{"compound": "Y2Ir2O7", "space_group": "Fd-3m", "method": "optB88-vdW", "DOS within ~0.4 eV of EF [states/eV per atom]": 0.432}